Y3InS6 (Cmc21)
functional: PET-MAD-S 1.6 (machine-learned potential)
GH: 30.94 GPa
aggregate Young's modulus Y (VRH): 80.44 GPa
VRH Poisson's ratio: 0.300
longitudinal acoustic velocity (polycrystalline average): 5.183 km s⁻¹
transverse sound velocity vt of the polycrystalline aggregate: 2.770 km s⁻¹
elastic Debye temperature θD: 321.0 K

CsLiZnF6 (P-31c)
functional: PET-MAD-S 1.6 (machine-learned potential)
GH: 10.76 GPa
aggregate Young's modulus Y (VRH): 27.88 GPa
c11: 39.38 GPa
c12: 18.13 GPa
c13: 14.06 GPa
c33: 34.41 GPa